Sb2TeSe2 (R3m)
functional: HSE06
calculated direct gap Eg^dir: 0.64 eV
calculated band gap with SOC: 0.33 eV